Computed values

compound	space group	case	method	remark	result
tantalum disilicide (TaSi2)	P6_222, #180	sulfur at an interstitial site (S(i)), a further low-energy defect structure, host Si shifted out of lattice positions, 4 Si and 3 Ta around the S atom, which lies 0.83 Å from the closest ideal Si site	DFT-r2SCAN	rough, from a coarse k-mesh	relaxation volume ΔV_rel 17.1 Å³
BiSbTe3	P2/m	Co on Bi's site, an ordered alloy	r²SCAN+rVV10 with HSE06 band edges	a further charge may be stable; this method missed its lab check	most positive thermodynamically stable charge state 0.00 e
cristobalite-like germanium diselenide	I-42d, #122	iridium dopant on a germanium site (IrGe), growth conditions chosen to minimise the dopant's formation energy, chemical potentials of -1.35 eV (Ir) and -0.9 eV (Ge) referenced to the elements	r²SCAN+rVV10 with HSE06 band edges	not checked against measurements	defect formation energy at mid-gap 2.38 eV
monoclinic ZrO2(010) between TiN(001) electrodes with 5.5 more O per nm²	-	added O atom (bonded to 1 Ti at 1.75 Å and 2 Zr at 2.30 to 2.38 Å; 2.5 Å into the monoclinic ZrO2(010) from the electrode's outer plane) at interstitial O (2.5 Å into the monoclinic ZrO2(010) from the electrode's outer plane) in a stack	r²SCAN ΔSCF	atoms' shifts narrowly missed their lab check; one small model of the interface; includes a wider rearrangement of the stack; atoms move off their sites; the oxide's binding energies are probably too high	O 1s BE (vs. E_F, calibrated to one measured line) 529.69 eV
reaction 5 Sc(N(CH3)2)3(g) + 9/2 SiCl4(g) → Sc5Si3(s) + 11 CH3NCH2(g) + 3/2 SiCl2(g) + 4 HCN(g) + 4 CH4(g) + 15 HCl(g)	-	-	RPBE//rev-vdW-DF2	this method missed its lab check, putting depositions too far uphill	reaction energy (electronic) 25.93 eV; reaction Gibbs energy at 200 °C with all gaseous species at partial pressures of 1 bar 5.13 eV; reaction Gibbs energy at 300 °C with all gaseous species at partial pressures of 1 bar 1.36 eV; reaction Gibbs energy at 400 °C with all gaseous species at partial pressures of 1 bar -2.41 eV
reaction MoO2Br2* + SiH3* → MoO2Br* + SiH3Br* on Mo/Si-terminated tetragonal MoSi2(110)	-	-	RPBE//rev-vdW-DF2	this method puts whole depositions too far uphill	ΔE_rxn (species adsorbed separately) 0.11 eV
diamond cubic silicon	-	gold-sodium pair (Au(Si)–Na(i)), charge +1, spin 1/2, about Cs symmetry, nucleus: Si with 3 Si at 2.28 to 2.47 Å, 1 Au at 2.49 Å and 1 Na at 2.57 Å, 3.84 Å from the atom with the most spin	DD-PBE0 on HSE06 geometries	the ground state is unsure	atomic spin population (Voronoi partitioning) -0.001 electrons
indium zinc oxide (amorphous, 5 In per 1 Zn)	-	In atom (bonded to 5 O at 2.07 to 2.16 Å), non-defective cell, melt-quench realization 3	DFT-r2SCAN	such values missed their lab check, which had only other elements; a learned potential made the glass	¹¹⁵In quadrupolar coupling constant C_Q 246 MHz; asymmetry parameter η of the electric field gradient tensor 0.07
cubic Y2O3	Ia-3	Ca on Y's site next to Hf on Y's site, charge -1, spin 1/2, on the Y site with 6 O at a mean 2.28 Å and the Y site with 6 O at a mean 2.28 Å, about C1 symmetry, nucleus: Ca with 6 O at 2.35 to 2.46 Å, part of the defect, 5.4 Å from the atom with the most spin	r²SCAN on HSE06 geometries	-	⁴³Ca quadrupolar coupling constant C_Q -4.21 MHz; atomic spin population (Voronoi partitioning) 0.000 electrons
monoclinic zirconia	P2_1/c, #14	scandium-yttrium pair (ScZr–YZr), charge -1, spin 1/2, about C1 symmetry, nucleus: Sc with 7 O at 2.08 to 2.28 Å, part of the defect, 2.15 Å from the atom with the most spin	DD-PBE0 on HSE06 geometries	not checked against measurements; this charge is never the stable one	⁴⁵Sc quadrupolar coupling constant C_Q 7.04 MHz
diffusion of the pair of substitutional S and a vacancy on Si sites along the coincidence interface of C54 TiSi2(001) with two sheets of graphene	-	matched at 1:4 surface cells, rotated by 0.1°, graphene strained by -2.8% and -3.4%, with a the shortest axis and c the longest	rev-vdW-DF2	the same calculation in r2SCAN missed its lab check; an idealized interface	migration energy along [110] 2.37 eV; in-plane hopping barrier perpendicular to [110] 2.37 eV; migration barrier along the easiest direction, referenced to bulk 1.56 eV; migration barrier in the easiest direction minus the bulk's, plus the segregation energy -1.11 eV
GaN(10-10) surface with every top-layer Ga capped by one NH2 and every top-layer N capped by one H	-	reaction N-H* + Ga(NMe2)3 → N-Ga(NMe2)2* + HNMe2 (first ligand exchange), 0.99 nm² surface cell	RPBE//r²SCAN+rVV10	r2SCAN+rVV10 missed its lab check on barriers; the path ends above the lowest product, and the step's own rise may be far lower	ΔE‡_overall, largest rise from any state to a subsequent one, desorption step included 1.59 eV